Calculated properties

rev-vdW-DF2 gives SiF adsorbed on Si/Ti-terminated Ti5Si3(0001) (remark: the program warned about an electronic state) a shortest Si–Ti bond length between adsorbate and surface of 2.46 Å, a shortest Si(adsorbate)–Si(surface) bond length of 2.50 Å and a fluorine–silicon bond length in the adsorbate of 1.63 Å.
rev-vdW-DF2 gives SiH2Br adsorbed on Si/Ti-terminated C54-TiSi2(131) (axes a < b < c) a shortest Si–Ti bond length between adsorbate and surface of 2.56 Å, a shortest Si(adsorbate)–Si(surface) bond length of 2.90 Å, a shortest H–Ti bond length between adsorbate and surface of 1.95 Å, a shortest Br–Ti bond length between adsorbate and surface of 2.65 Å, a r_max(Si–H), adsorbate-internal bonds of 1.60 Å and a silicon–bromine bond length in the adsorbate of 2.58 Å.
rev-vdW-DF2 predicts that SiBr2N(CH3)2 bound to the Si-terminated (210) face of TiSi (unit cell with b < c < a) (remark: some starts fell apart, so it may be short-lived) has a shortest Si–Ti bond length between adsorbate and surface of 2.48 Å, a shortest Br–Ti bond length between adsorbate and surface of 2.63 Å, a carbon–nitrogen bond length in the adsorbate of 1.46 Å, a nitrogen–silicon bond length in the adsorbate of 1.72 Å and a r_max(Si–Br), adsorbate-internal bonds of 2.65 Å.